Relaxed structures from a DFT study of the reaction PH2* → PH* + H* (decomposition of an adsorbed fragment; the group's H moves to a surface Si atom that is three or more bonds from its site, and its P atom bonds to a surface Si atom that is bonded to its site) at two neighbouring rebonded atoms at a step's foot (Si-PH2 and Si-H) on otherwise clean Si(001)-2×1 with rebonded SB steps

They can include metastable forms and reference structures, such as a clean host or a free molecule. Learned potentials proposed many of the starting structures, and made any amorphous part.

A slab (H67PSi204), relaxed in r2SCAN+rVV10 with the first 128 atoms held:
272
Lattice="15.3748 0 0 0 30.7495 0 0 0 22.5" pbc="T T F"
H 1.922 0.789 6
H 5.766 0.789 6
H 9.609 0.789 6
H 13.453 0.789 6
H 1.922 3.055 6
H 5.766 3.055 6
H 9.609 3.055 6
H 13.453 3.055 6
H 1.922 4.633 6
H 5.766 4.633 6
H 9.609 4.633 6
H 13.453 4.633 6
H 1.922 6.899 6
H 5.766 6.899 6
H 9.609 6.899 6
H 13.453 6.899 6
H 1.922 8.476 6
H 5.766 8.476 6
H 9.609 8.476 6
H 13.453 8.476 6
H 1.922 10.742 6
H 5.766 10.742 6
H 9.609 10.742 6
H 13.453 10.742 6
H 1.922 12.32 6
H 5.766 12.32 6
H 9.609 12.32 6
H 13.453 12.32 6
H 1.922 14.586 6
H 5.766 14.586 6
H 9.609 14.586 6
H 13.453 14.586 6
H 1.922 16.164 6
H 5.766 16.164 6
H 9.609 16.164 6
H 13.453 16.164 6
H 1.922 18.43 6
H 5.766 18.43 6
H 9.609 18.43 6
H 13.453 18.43 6
H 1.922 20.007 6
H 5.766 20.007 6
H 9.609 20.007 6
H 13.453 20.007 6
H 1.922 22.273 6
H 5.766 22.273 6
H 9.609 22.273 6
H 13.453 22.273 6
H 1.922 23.851 6
H 5.766 23.851 6
H 9.609 23.851 6
H 13.453 23.851 6
H 1.922 26.117 6
H 5.766 26.117 6
H 9.609 26.117 6
H 13.453 26.117 6
H 1.922 27.695 6
H 5.766 27.695 6
H 9.609 27.695 6
H 13.453 27.695 6
H 1.922 29.961 6
H 5.766 29.961 6
H 9.609 29.961 6
H 13.453 29.961 6
Si 1.922 1.922 6.968
Si 5.766 1.922 6.968
Si 9.609 1.922 6.968
Si 13.453 1.922 6.968
Si 1.922 5.766 6.968
Si 5.766 5.766 6.968
Si 9.609 5.766 6.968
Si 13.453 5.766 6.968
Si 1.922 9.609 6.968
Si 5.766 9.609 6.968
Si 9.609 9.609 6.968
Si 13.453 9.609 6.968
Si 1.922 13.453 6.968
Si 5.766 13.453 6.968
Si 9.609 13.453 6.968
Si 13.453 13.453 6.968
Si 1.922 17.297 6.968
Si 5.766 17.297 6.968
Si 9.609 17.297 6.968
Si 13.453 17.297 6.968
Si 1.922 21.14 6.968
Si 5.766 21.14 6.968
Si 9.609 21.14 6.968
Si 13.453 21.14 6.968
Si 1.922 24.984 6.968
Si 5.766 24.984 6.968
Si 9.609 24.984 6.968
Si 13.453 24.984 6.968
Si 1.922 28.828 6.968
Si 5.766 28.828 6.968
Si 9.609 28.828 6.968
Si 13.453 28.828 6.968
Si 0 1.922 8.327
Si 3.844 1.922 8.327
Si 7.687 1.922 8.327
Si 11.531 1.922 8.327
Si 0 5.766 8.327
Si 3.844 5.766 8.327
Si 7.687 5.766 8.327
Si 11.531 5.766 8.327
Si 0 9.609 8.327
Si 3.844 9.609 8.327
Si 7.687 9.609 8.327
Si 11.531 9.609 8.327
Si 0 13.453 8.327
Si 3.844 13.453 8.327
Si 7.687 13.453 8.327
Si 11.531 13.453 8.327
Si 0 17.297 8.327
Si 3.844 17.297 8.327
Si 7.687 17.297 8.327
Si 11.531 17.297 8.327
Si 0 21.14 8.327
Si 3.844 21.14 8.327
Si 7.687 21.14 8.327
Si 11.531 21.14 8.327
Si 0 24.984 8.327
Si 3.844 24.984 8.327
Si 7.687 24.984 8.327
Si 11.531 24.984 8.327
Si 0 28.828 8.327
Si 3.844 28.828 8.327
Si 7.687 28.828 8.327
Si 11.531 28.828 8.327
Si 0 3.834 9.616
Si 7.687 3.833 9.616
Si 3.844 3.854 9.615
Si 11.53 3.854 9.615
Si 0.004 11.529 9.626
Si 3.864 11.515 9.62
Si 7.656 11.523 9.605
Si 11.534 11.525 9.612
Si 0.015 26.908 9.617
Si 3.892 26.923 9.619
Si 7.702 26.906 9.619
Si 11.58 26.922 9.618
Si 3.864 15.372 9.679
Si 7.666 15.372 9.678
Si 11.549 15.377 9.672
Si 15.349 15.376 9.672
Si 3.874 19.221 9.715
Si 7.662 19.218 9.71
Si 11.564 19.217 9.716
Si 15.341 19.216 9.713
Si 3.85 23.061 9.674
Si 7.647 23.065 9.669
Si 11.535 23.06 9.676
Si 15.338 23.062 9.671
Si 0.006 7.706 9.797
Si 3.848 7.711 9.785
Si 7.687 7.704 9.797
Si 11.53 7.71 9.779
Si 3.841 30.737 9.793
Si 7.686 30.724 9.784
Si 11.529 30.737 9.792
Si 15.373 30.724 9.784
Si 1.923 3.844 10.939
Si 5.765 3.845 10.941
Si 9.609 3.84 10.94
Si 13.452 3.844 10.938
Si 1.937 11.495 10.92
Si 9.587 11.462 10.859
Si 13.455 11.579 10.94
Si 1.956 26.945 10.887
Si 9.646 26.939 10.887
Si 5.764 11.546 10.953
Si 9.613 15.347 10.971
Si 1.914 15.355 10.966
Si 1.917 19.218 11.011
Si 9.611 19.213 11.013
Si 1.904 23.079 10.964
Si 9.583 23.076 10.963
Si 5.805 26.867 10.972
Si 13.492 26.866 10.969
Si 5.765 15.387 11.088
Si 13.447 15.423 11.079
Si 5.745 23.031 11.079
Si 13.434 23.023 11.08
Si 1.931 7.737 11.236
Si 9.622 7.728 11.229
Si 13.448 7.742 11.222
Si 5.762 7.761 11.234
Si 5.772 19.225 11.178
Si 13.455 19.213 11.194
Si 1.912 30.702 11.228
Si 5.768 30.688 11.227
Si 9.601 30.7 11.227
Si 13.456 30.686 11.226
Si 1.937 13.399 12.231
Si 9.606 13.356 12.176
Si 1.927 25.049 12.203
Si 9.615 25.043 12.206
Si 13.427 13.456 12.338
Si 1.907 17.266 12.312
Si 9.617 17.26 12.324
Si 1.903 21.17 12.314
Si 9.59 21.165 12.311
Si 5.756 13.416 12.36
Si 5.737 24.986 12.362
Si 13.426 24.983 12.354
Si 1.817 2.011 12.457
Si 5.868 2.002 12.455
Si 9.501 2.007 12.459
Si 13.555 2.002 12.454
Si 2.035 5.677 12.46
Si 5.661 5.691 12.453
Si 9.72 5.673 12.458
Si 13.346 5.682 12.458
Si 5.707 9.835 12.531
Si 9.629 9.804 12.499
Si 13.427 9.827 12.515
Si 5.766 17.256 12.537
Si 1.999 28.644 12.538
Si 9.693 28.642 12.536
Si 2.042 9.781 12.583
Si 13.451 17.254 12.584
Si 5.777 21.189 12.56
Si 13.463 21.179 12.561
Si 5.661 28.628 12.552
Si 13.35 28.624 12.551
Si 3.845 2.904 13.194
Si 11.53 2.9 13.194
Si 0.002 4.789 13.188
Si 7.685 4.786 13.187
Si 7.684 27.735 13.337
Si 15.369 27.732 13.348
Si 0.05 10.717 13.391
Si 3.823 12.912 13.628
Si 7.724 12.965 13.579
Si 11.463 13.096 13.585
Si 0.03 13.161 13.575
Si 0.038 25.276 13.571
Si 7.729 25.29 13.574
Si 3.802 25.506 13.615
Si 11.494 25.486 13.614
Si 7.695 10.479 13.709
Si 11.517 10.612 13.73
Si 0.109 17.108 13.834
Si 3.749 17.124 13.797
Si 11.421 17.107 13.848
Si 7.779 17.158 13.807
Si 0.107 21.334 13.837
Si 3.744 21.318 13.799
Si 11.426 21.259 13.789
Si 7.791 21.412 13.84
Si 7.683 2.559 13.903
Si 15.371 2.562 13.899
Si 3.851 5.133 13.909
Si 11.533 5.128 13.911
Si 3.872 10.421 13.981
Si 3.814 27.995 13.985
Si 11.503 27.984 13.985
Si 2.902 14.932 14.401
Si 8.646 14.981 14.437
Si 2.866 23.496 14.404
Si 10.588 23.465 14.415
Si 2.916 19.22 14.543
Si 8.55 19.278 14.565
Si 0.695 19.22 14.813
Si 10.774 19.205 14.805
Si 0.67 15.026 15
Si 10.866 15.013 14.957
Si 0.645 23.414 15.027
H 11.526 10.086 15.125
Si 8.36 23.453 15.053
H 7.65 8.45 15.565
P 7.877 9.822 15.873
H 6.505 10.065 16.165

A slab (H67PSi204), relaxed in r2SCAN+rVV10 with the first 128 atoms held:
272
Lattice="15.3748 0 0 0 30.7495 0 0 0 22.5" pbc="T T F"
H 1.922 0.789 6
H 5.766 0.789 6
H 9.609 0.789 6
H 13.453 0.789 6
H 1.922 3.055 6
H 5.766 3.055 6
H 9.609 3.055 6
H 13.453 3.055 6
H 1.922 4.633 6
H 5.766 4.633 6
H 9.609 4.633 6
H 13.453 4.633 6
H 1.922 6.899 6
H 5.766 6.899 6
H 9.609 6.899 6
H 13.453 6.899 6
H 1.922 8.476 6
H 5.766 8.476 6
H 9.609 8.476 6
H 13.453 8.476 6
H 1.922 10.742 6
H 5.766 10.742 6
H 9.609 10.742 6
H 13.453 10.742 6
H 1.922 12.32 6
H 5.766 12.32 6
H 9.609 12.32 6
H 13.453 12.32 6
H 1.922 14.586 6
H 5.766 14.586 6
H 9.609 14.586 6
H 13.453 14.586 6
H 1.922 16.164 6
H 5.766 16.164 6
H 9.609 16.164 6
H 13.453 16.164 6
H 1.922 18.43 6
H 5.766 18.43 6
H 9.609 18.43 6
H 13.453 18.43 6
H 1.922 20.007 6
H 5.766 20.007 6
H 9.609 20.007 6
H 13.453 20.007 6
H 1.922 22.273 6
H 5.766 22.273 6
H 9.609 22.273 6
H 13.453 22.273 6
H 1.922 23.851 6
H 5.766 23.851 6
H 9.609 23.851 6
H 13.453 23.851 6
H 1.922 26.117 6
H 5.766 26.117 6
H 9.609 26.117 6
H 13.453 26.117 6
H 1.922 27.695 6
H 5.766 27.695 6
H 9.609 27.695 6
H 13.453 27.695 6
H 1.922 29.961 6
H 5.766 29.961 6
H 9.609 29.961 6
H 13.453 29.961 6
Si 1.922 1.922 6.968
Si 5.766 1.922 6.968
Si 9.609 1.922 6.968
Si 13.453 1.922 6.968
Si 1.922 5.766 6.968
Si 5.766 5.766 6.968
Si 9.609 5.766 6.968
Si 13.453 5.766 6.968
Si 1.922 9.609 6.968
Si 5.766 9.609 6.968
Si 9.609 9.609 6.968
Si 13.453 9.609 6.968
Si 1.922 13.453 6.968
Si 5.766 13.453 6.968
Si 9.609 13.453 6.968
Si 13.453 13.453 6.968
Si 1.922 17.297 6.968
Si 5.766 17.297 6.968
Si 9.609 17.297 6.968
Si 13.453 17.297 6.968
Si 1.922 21.14 6.968
Si 5.766 21.14 6.968
Si 9.609 21.14 6.968
Si 13.453 21.14 6.968
Si 1.922 24.984 6.968
Si 5.766 24.984 6.968
Si 9.609 24.984 6.968
Si 13.453 24.984 6.968
Si 1.922 28.828 6.968
Si 5.766 28.828 6.968
Si 9.609 28.828 6.968
Si 13.453 28.828 6.968
Si 0 1.922 8.327
Si 3.844 1.922 8.327
Si 7.687 1.922 8.327
Si 11.531 1.922 8.327
Si 0 5.766 8.327
Si 3.844 5.766 8.327
Si 7.687 5.766 8.327
Si 11.531 5.766 8.327
Si 0 9.609 8.327
Si 3.844 9.609 8.327
Si 7.687 9.609 8.327
Si 11.531 9.609 8.327
Si 0 13.453 8.327
Si 3.844 13.453 8.327
Si 7.687 13.453 8.327
Si 11.531 13.453 8.327
Si 0 17.297 8.327
Si 3.844 17.297 8.327
Si 7.687 17.297 8.327
Si 11.531 17.297 8.327
Si 0 21.14 8.327
Si 3.844 21.14 8.327
Si 7.687 21.14 8.327
Si 11.531 21.14 8.327
Si 0 24.984 8.327
Si 3.844 24.984 8.327
Si 7.687 24.984 8.327
Si 11.531 24.984 8.327
Si 0 28.828 8.327
Si 3.844 28.828 8.327
Si 7.687 28.828 8.327
Si 11.531 28.828 8.327
Si -0.001 3.833 9.616
Si 7.687 3.833 9.616
Si 3.843 3.853 9.615
Si 11.53 3.854 9.616
Si 3.852 11.522 9.617
Si 7.66 11.522 9.607
Si 11.54 11.526 9.614
Si 15.352 11.522 9.619
Si 0.015 26.907 9.618
Si 3.893 26.922 9.619
Si 7.702 26.907 9.618
Si 11.581 26.922 9.618
Si 3.866 15.375 9.677
Si 7.672 15.376 9.677
Si 11.555 15.376 9.673
Si 15.356 15.377 9.676
Si 3.874 19.22 9.715
Si 7.66 19.218 9.712
Si 11.562 19.219 9.716
Si 15.345 19.216 9.714
Si 3.85 23.06 9.674
Si 7.647 23.063 9.669
Si 11.536 23.06 9.675
Si 15.334 23.063 9.668
Si -0.001 7.706 9.8
Si 3.842 7.712 9.785
Si 7.69 7.704 9.797
Si 11.533 7.712 9.784
Si 3.841 30.735 9.793
Si 7.686 30.723 9.784
Si 11.529 30.736 9.792
Si 15.373 30.723 9.784
Si 1.921 3.839 10.939
Si 5.765 3.841 10.939
Si 9.608 3.839 10.94
Si 13.452 3.843 10.94
Si 1.916 11.478 10.885
Si 9.593 11.465 10.858
Si 1.957 26.933 10.887
Si 9.645 26.936 10.886
Si 5.758 11.559 10.95
Si 13.446 11.562 10.957
Si 9.617 15.35 10.971
Si 1.924 15.356 10.971
Si 1.921 19.21 11.014
Si 9.609 19.213 11.016
Si 1.899 23.07 10.957
Si 9.585 23.073 10.96
Si 5.805 26.863 10.972
Si 13.493 26.864 10.971
Si 5.77 15.409 11.086
Si 13.454 15.413 11.083
Si 5.746 23.025 11.08
Si 13.433 23.024 11.079
Si 1.928 7.732 11.236
Si 5.759 7.746 11.23
Si 9.62 7.729 11.233
Si 13.445 7.754 11.238
Si 5.771 19.225 11.181
Si 13.456 19.219 11.188
Si 1.913 30.695 11.228
Si 5.768 30.684 11.226
Si 9.601 30.696 11.227
Si 13.456 30.683 11.227
Si 1.919 13.374 12.192
Si 9.612 13.357 12.175
Si 1.93 25.037 12.206
Si 9.617 25.041 12.205
Si 5.775 13.438 12.349
Si 13.435 13.446 12.349
Si 1.92 17.257 12.325
Si 9.614 17.257 12.325
Si 1.903 21.168 12.304
Si 9.592 21.168 12.31
Si 5.742 24.981 12.359
Si 13.429 24.98 12.357
Si 1.814 2.004 12.457
Si 5.867 1.999 12.454
Si 9.501 2.004 12.458
Si 13.554 1.999 12.454
Si 2.029 5.672 12.46
Si 5.66 5.681 12.457
Si 9.719 5.672 12.46
Si 13.347 5.684 12.458
Si 1.926 9.798 12.537
Si 5.764 9.828 12.523
Si 9.626 9.809 12.5
Si 13.442 9.838 12.54
Si 2.003 28.634 12.54
Si 9.693 28.638 12.538
Si 5.76 17.267 12.56
Si 13.441 17.259 12.572
Si 5.776 21.183 12.565
Si 13.465 21.182 12.562
Si 5.662 28.622 12.554
Si 13.35 28.621 12.555
Si 3.842 2.896 13.193
Si 11.53 2.896 13.194
Si 7.687 4.781 13.189
Si 15.373 4.781 13.19
Si 7.685 27.73 13.341
Si 15.371 27.727 13.347
Si 7.736 12.996 13.577
Si 0.038 13.06 13.568
Si 3.797 13.063 13.57
Si 11.465 13.078 13.586
Si 0.043 25.275 13.573
Si 7.731 25.282 13.574
Si 3.805 25.477 13.614
Si 11.494 25.481 13.614
Si 7.713 10.512 13.724
Si 0.008 10.585 13.692
Si 3.839 10.589 13.694
Si 11.515 10.59 13.735
Si 11.419 17.115 13.844
Si 0.094 17.161 13.822
Si 3.74 17.17 13.83
Si 7.782 17.184 13.816
Si 3.735 21.273 13.791
Si 11.428 21.272 13.791
Si 0.111 21.374 13.828
Si 7.796 21.393 13.834
Si 7.683 2.553 13.902
Si 15.37 2.553 13.902
Si 3.846 5.125 13.908
Si 11.534 5.124 13.909
Si 3.816 27.979 13.988
Si 11.503 27.981 13.988
Si 2.89 23.46 14.422
Si 10.58 23.464 14.419
Si 8.621 15.016 14.482
Si 0.791 15.029 14.705
Si 3.081 15.033 14.735
Si 0.79 19.26 14.724
Si 8.507 19.279 14.68
Si 3.059 19.232 14.832
Si 10.761 19.213 14.795
Si 10.851 15.015 14.918
Si 0.663 23.426 15.046
H 11.494 10.08 15.136
Si 8.352 23.439 15.051
H 7.627 8.478 15.582
P 7.875 9.846 15.887
H 6.508 10.112 16.179

A slab (H67PSi204), relaxed in r2SCAN+rVV10 with the first 128 atoms held:
272
Lattice="15.3748 0 0 0 30.7495 0 0 0 22.5" pbc="T T F"
H 1.922 0.789 6
H 5.766 0.789 6
H 9.609 0.789 6
H 13.453 0.789 6
H 1.922 3.055 6
H 5.766 3.055 6
H 9.609 3.055 6
H 13.453 3.055 6
H 1.922 4.633 6
H 5.766 4.633 6
H 9.609 4.633 6
H 13.453 4.633 6
H 1.922 6.899 6
H 5.766 6.899 6
H 9.609 6.899 6
H 13.453 6.899 6
H 1.922 8.476 6
H 5.766 8.476 6
H 9.609 8.476 6
H 13.453 8.476 6
H 1.922 10.742 6
H 5.766 10.742 6
H 9.609 10.742 6
H 13.453 10.742 6
H 1.922 12.32 6
H 5.766 12.32 6
H 9.609 12.32 6
H 13.453 12.32 6
H 1.922 14.586 6
H 5.766 14.586 6
H 9.609 14.586 6
H 13.453 14.586 6
H 1.922 16.164 6
H 5.766 16.164 6
H 9.609 16.164 6
H 13.453 16.164 6
H 1.922 18.43 6
H 5.766 18.43 6
H 9.609 18.43 6
H 13.453 18.43 6
H 1.922 20.007 6
H 5.766 20.007 6
H 9.609 20.007 6
H 13.453 20.007 6
H 1.922 22.273 6
H 5.766 22.273 6
H 9.609 22.273 6
H 13.453 22.273 6
H 1.922 23.851 6
H 5.766 23.851 6
H 9.609 23.851 6
H 13.453 23.851 6
H 1.922 26.117 6
H 5.766 26.117 6
H 9.609 26.117 6
H 13.453 26.117 6
H 1.922 27.695 6
H 5.766 27.695 6
H 9.609 27.695 6
H 13.453 27.695 6
H 1.922 29.961 6
H 5.766 29.961 6
H 9.609 29.961 6
H 13.453 29.961 6
Si 1.922 1.922 6.968
Si 5.766 1.922 6.968
Si 9.609 1.922 6.968
Si 13.453 1.922 6.968
Si 1.922 5.766 6.968
Si 5.766 5.766 6.968
Si 9.609 5.766 6.968
Si 13.453 5.766 6.968
Si 1.922 9.609 6.968
Si 5.766 9.609 6.968
Si 9.609 9.609 6.968
Si 13.453 9.609 6.968
Si 1.922 13.453 6.968
Si 5.766 13.453 6.968
Si 9.609 13.453 6.968
Si 13.453 13.453 6.968
Si 1.922 17.297 6.968
Si 5.766 17.297 6.968
Si 9.609 17.297 6.968
Si 13.453 17.297 6.968
Si 1.922 21.14 6.968
Si 5.766 21.14 6.968
Si 9.609 21.14 6.968
Si 13.453 21.14 6.968
Si 1.922 24.984 6.968
Si 5.766 24.984 6.968
Si 9.609 24.984 6.968
Si 13.453 24.984 6.968
Si 1.922 28.828 6.968
Si 5.766 28.828 6.968
Si 9.609 28.828 6.968
Si 13.453 28.828 6.968
Si 0 1.922 8.327
Si 3.844 1.922 8.327
Si 7.687 1.922 8.327
Si 11.531 1.922 8.327
Si 0 5.766 8.327
Si 3.844 5.766 8.327
Si 7.687 5.766 8.327
Si 11.531 5.766 8.327
Si 0 9.609 8.327
Si 3.844 9.609 8.327
Si 7.687 9.609 8.327
Si 11.531 9.609 8.327
Si 0 13.453 8.327
Si 3.844 13.453 8.327
Si 7.687 13.453 8.327
Si 11.531 13.453 8.327
Si 0 17.297 8.327
Si 3.844 17.297 8.327
Si 7.687 17.297 8.327
Si 11.531 17.297 8.327
Si 0 21.14 8.327
Si 3.844 21.14 8.327
Si 7.687 21.14 8.327
Si 11.531 21.14 8.327
Si 0 24.984 8.327
Si 3.844 24.984 8.327
Si 7.687 24.984 8.327
Si 11.531 24.984 8.327
Si 0 28.828 8.327
Si 3.844 28.828 8.327
Si 7.687 28.828 8.327
Si 11.531 28.828 8.327
Si 3.844 3.834 9.616
Si 11.532 3.833 9.616
Si 0 3.854 9.615
Si 7.689 3.854 9.615
Si 3.839 11.529 9.624
Si 7.684 11.525 9.612
Si 11.562 11.523 9.604
Si 15.354 11.515 9.621
Si 3.83 26.907 9.618
Si 7.638 26.922 9.618
Si 11.516 26.906 9.619
Si 15.326 26.922 9.619
Si 3.871 15.377 9.672
Si 7.67 15.377 9.672
Si 11.553 15.372 9.677
Si 15.357 15.372 9.68
Si 3.877 19.217 9.713
Si 7.653 19.218 9.717
Si 11.557 19.219 9.711
Si 15.345 19.221 9.715
Si 3.881 23.062 9.672
Si 7.684 23.06 9.676
Si 11.574 23.064 9.667
Si 15.37 23.061 9.674
Si 3.837 7.705 9.797
Si 7.688 7.709 9.779
Si 11.53 7.704 9.798
Si 15.37 7.711 9.785
Si 0.003 30.736 9.793
Si 3.846 30.724 9.783
Si 7.69 30.736 9.792
Si 11.533 30.724 9.783
Si 1.921 3.843 10.938
Si 5.767 3.844 10.938
Si 9.61 3.84 10.94
Si 13.453 3.844 10.941
Si 1.906 11.497 10.919
Si 9.632 11.461 10.858
Si 5.762 11.578 10.94
Si 1.888 26.945 10.886
Si 9.572 26.934 10.887
Si 13.453 11.545 10.955
Si 9.607 15.347 10.97
Si 1.932 15.355 10.967
Si 1.927 19.219 11.011
Si 9.607 19.213 11.014
Si 1.941 23.08 10.964
Si 9.638 23.073 10.959
Si 5.726 26.866 10.971
Si 13.413 26.867 10.971
Si 5.773 15.424 11.079
Si 13.454 15.388 11.088
Si 5.786 23.025 11.08
Si 13.475 23.032 11.078
Si 1.913 7.736 11.236
Si 5.77 7.742 11.221
Si 9.596 7.728 11.23
Si 13.456 7.761 11.234
Si 5.761 19.215 11.195
Si 13.447 19.226 11.178
Si 1.932 30.702 11.227
Si 5.763 30.687 11.226
Si 9.618 30.698 11.228
Si 13.45 30.687 11.226
Si 1.908 13.399 12.232
Si 9.615 13.355 12.174
Si 1.915 25.049 12.204
Si 9.607 25.039 12.208
Si 5.791 13.455 12.338
Si 1.938 17.268 12.313
Si 9.602 17.257 12.323
Si 1.941 21.17 12.315
Si 9.63 21.166 12.31
Si 13.461 13.417 12.361
Si 5.792 24.983 12.357
Si 13.477 24.988 12.362
Si 2.028 2.01 12.456
Si 5.666 2.003 12.453
Si 9.718 2.006 12.459
Si 13.35 2.002 12.454
Si 1.809 5.676 12.459
Si 5.872 5.683 12.458
Si 9.499 5.673 12.458
Si 13.556 5.689 12.452
Si 5.794 9.826 12.513
Si 9.589 9.805 12.499
Si 13.507 9.833 12.536
Si 13.452 17.257 12.538
Si 1.842 28.645 12.537
Si 9.527 28.639 12.536
Si 1.809 9.781 12.581
Si 5.769 17.255 12.584
Si 5.758 21.183 12.563
Si 13.439 21.19 12.559
Si 5.867 28.626 12.553
Si 13.554 28.627 12.552
Si -0.001 2.901 13.193
Si 7.69 2.9 13.196
Si 3.842 4.788 13.188
Si 11.533 4.785 13.188
Si 3.848 27.733 13.346
Si 11.533 27.73 13.342
Si 3.799 10.715 13.394
Si 0.022 12.916 13.627
Si 11.494 12.97 13.583
Si 7.757 13.097 13.58
Si 3.815 13.158 13.577
Si 3.804 25.279 13.572
Si 11.489 25.287 13.58
Si 0.039 25.508 13.614
Si 7.727 25.48 13.616
Si 11.523 10.49 13.701
Si 7.702 10.606 13.741
Si 0.095 17.125 13.798
Si 3.736 17.1 13.833
Si 7.8 17.12 13.848
Si 11.439 17.165 13.809
Si 0.097 21.32 13.799
Si 3.738 21.346 13.838
Si 7.798 21.26 13.791
Si 11.428 21.427 13.84
Si 3.848 2.56 13.898
Si 11.536 2.556 13.903
Si 7.685 5.13 13.911
Si 15.367 5.13 13.906
Si 15.35 10.427 13.97
Si 0.028 27.996 13.983
Si 7.716 27.979 13.98
Si 0.942 14.933 14.403
Si 10.568 14.988 14.434
Si 0.966 23.498 14.41
Si 8.643 23.464 14.418
Si 0.918 19.222 14.548
Si 10.654 19.293 14.54
Si 3.14 19.222 14.781
Si 8.433 19.213 14.84
Si 3.175 15.022 15.002
Si 8.349 15.019 14.951
Si 3.19 23.421 15.028
H 11.501 10.028 15.119
Si 10.872 23.458 15.083
H 7.582 8.527 15.569
P 7.881 9.882 15.883
H 6.535 10.194 16.221
